According to DFT (r2SCAN), V₃WRe₃Os₂Al (I4/mmm) has a density of 15.41 g/cm³, a cohesive energy of 6.80 eV/atom and a states at Fermi level of 0.386 per eV per atom.
At the r²SCAN+rVV10 level, 6R-tantalum disulfide shows a density of 7.00 g/cm³, an energy above competing phases of 6 meV/atom, a cohesive energy of 6.03 eV/atom and a states at Fermi level of 0.54 per eV per atom. Experiment gives TaS2 (phase not stated) a density of 6.86 g/cm³ and a cohesive energy of 5.87 eV per atom.
At the DFT (r2SCAN) level, Y₅Si₃N₉ (Cmce) shows a density of 5.06 g/cm³, an energy above competing phases of 75 meV/atom and a cohesive energy of 6.20 eV/atom.
At the DFT (r2SCAN) level, Nb₅Ge₄ (P6₃/mcm) shows a density of 8.44 g/cm³, an energy above competing phases of 40 meV/atom, a cohesive energy of 5.76 eV/atom and a states at Fermi level of 0.53 per eV per atom.